Calculated properties

Compound; Symmetry; System; Functional; Remark; Quadrupole coupling eQVzz/h of ⁸⁷Sr [MHz]; Field-gradient asymmetry η; Net spin on the atom (in its Voronoi cell) [electrons]; Net s spin on the atom (in its PAW sphere) [electrons]; Net p spin on the atom (in its PAW sphere) [electrons]; Net d spin on the atom (in its PAW sphere) [electrons]
polar orthorhombic hafnia; No. 29; complex of the H interstitial and a Sr atom occupying a Hf lattice site (H_i–Sr_Hf), charge 0, spin 1/2, about C1 symmetry, nucleus: Sr with 7 O at 2.32 to 2.49 Å and 1 H at 2.41 Å, part of the defect, 2.32 Å from the atom with the most spin; HSE06 hybrid DFT; "this charge is never the stable one; the electron may be partly the host's own"; -71.6; 0.26; 0.023; 0.008; 0.013; 0.015